According to r2SCAN+D3(BJ), an ultrathin sheet of Ca2PbBr6 [C2/m] (2 monolayers) has a hole mass (harmonic mean over directions) of 2.113 m_e.
According to mBEEF, the (010) facet of InSbTe4 [C2/m] (6.5 Å thick film) has a theoretical band gap of 0.24 eV.
At the GGA-PBEsol level, Sr2Au2Al [Fdd2] shows a volume of 25.9 Å³/atom.
According to DFT-LDA, the (010) surface of ScTiN [Pnma] (9.4 Å film) has a work function of 3.01 eV.
At the GGA-PBEsol level, the (100) facet of Li4CuNCl2 [Immm] (3.6 Å thick film) shows a surface energy of 0.74 J/m2.
At the DFT-LDA level, the (11-20) facet of TaNbW4 [P-3m1] (9.0 Å thick film) (remark: doubtful: it includes the strain energy of another functional's geometry) shows a surface energy of 3.52 J/m2.
At the r²SCAN level, the (001) facet of ZrNb2Mo2 [Cmcm] (4.7 Å thick film) shows a density of states within about 0.2 eV of the Fermi level of 1.131 states/eV per atom.
At the r²SCAN level, Sr substituting for Ba in BaAu2O2 [Fddd] (1 in 6) shows a lattice constant a of 8.469 Å, a lattice constant b of 8.453 Å, a mean distance from the doped site to its 2 nearest neighbours of 2.495 Å and a change in volume per atom of -1.345 %.
At the r²SCAN level, a Cr substitutional on Al in Cr3Si-type Nb3Al (sublattice concentration 1/16) shows a lattice constant a of 5.178 Å, a mean distance from the doped site to its 12 nearest neighbours of 2.855 Å and a change in volume per atom of -0.326 %.
At the BEEF-vdW level, a neutral Ir-site vacancy (site 3 of 4) in ZrTa2Ir9 [P4/mmm] (24-atom supercell, referenced to the pure elements) shows a defect formation energy of 3.31 eV.
At the r2SCANh level, a Cl substitutional on I in NbSe2IBr [P-1] (sublattice concentration 1/6) shows a theoretical widest gap near the Fermi level of 1.793 eV and a theoretical gap between filled and empty levels of 1.793 eV.
At the HSE level, the (100) facet of W3MoC4 [Imm2] (5.8 Å thick film) shows a theoretical band gap of 0.00 eV.
At the r²SCAN level, the (10-10) facet of Sc3ZnAl3Si2 [P-62m] (11.6 Å thick film) shows a surface energy of 1.34 J/m2.
According to r²SCAN, the (11-20) facet of KTlO2 [R-3m] (8.6 Å thick film) has an electron affinity of 3.21 eV.
According to HSE, the (010) facet of Ge2Si5C [Cm] (3.7 Å thick film) has an ionization energy of 5.01 eV.
At the r²SCAN level, neutral Ti on the Al site (next to 4 Al, 4 Nb and 4 Ti) in Ti2NbRuAl4 [Pmmm] (supercell of 32 atoms) shows a density of states within about 0.4 eV of the Fermi level of 0.638 states/eV per atom.
At the DFT-LDA level, MgBeC2N4 [C222] (remark: doubtful: it includes the strain energy of another functional's geometry) shows an energy of mixing from BeCN2 and MgCN2 in the I-4m2 structure of -3.823 meV/atom.
At the r²SCAN level, the (110) facet of InAlBi2 [I-42d] (4.6 Å thick film) shows an electron affinity of 3.61 eV.
According to HISS+SOC, the (110) facet of TaWMo [I4mm] (13.5 Å thick film) has a work function of 4.80 eV.
According to HISS+SOC, the (100) facet of Rb2MgHF3 [Immm] (4.0 Å thick film) has a theoretical smallest direct gap of 5.224 eV.
According to r²SCAN, the (001) facet of CeO [Fm-3m] (12.3 Å thick film) has a density of states within about 0.2 eV of the Fermi level of 1.562 states/eV per atom.
At the HSE level, FeSi-type PdGa shows a density of states within about 0.4 eV of the Fermi level of 0.242 states/eV per atom.
At the vdW-DF3-opt1 level, Mg4Y5Zn [P4/mmm] (remark: doubtful: it includes the strain energy of another functional's geometry) shows an energy of formation of -0.14 eV/atom.
At the PET-OMAD-S (machine-learned potential) level, Ta2Nb7 [C2/m] shows an energy of formation of 0.00 eV/atom.
According to GGA-PBEsol, the (010) facet of NbVO5 [P2_1/m] (5.5 Å thick film) has an electron affinity of 4.97 eV.
According to r2SCAN+SOC, a Nb substitutional on Ti in TiTaSn4 [I4/mcm] (sublattice concentration 1/4) has a density of states within about 0.4 eV of the Fermi level of 0.570 states/eV per atom.
According to r2SCAN+D3(BJ), TaS2 [R-3m] has a density of states within about 0.4 eV of the Fermi level of 0.459 states/eV per atom.
According to SCAN+rVV10, the (110) facet of Al2SiS [I-42d] (3.9 Å thick film) has an electron affinity of 3.75 eV.
According to HSE06+D3, HfSnSe4 [P2_1/m] has a theoretical smallest direct gap of 1.720 eV.
At the r2SCAN+D3(BJ) level, SnPtS3Te [Cm] shows a density of states within about 0.4 eV of the Fermi level of 0.127 states/eV per atom.
According to PET-OMat-S (machine-learned potential), a neutral Se-site vacancy (site 2 of 6) in WMo3S2Se6 [Pm] (24-atom supercell, referenced to the pure elements) (remark: doubtful: it includes the strain energy of another functional's geometry) has a defect formation energy of 2.74 eV.
According to r2SCAN+D3(BJ), Bi3Sb3O3AsS5 [Cm] (large pair separation) has a theoretical widest gap near the Fermi level of 0.269 eV and a theoretical gap between filled and empty levels of 0.000 eV.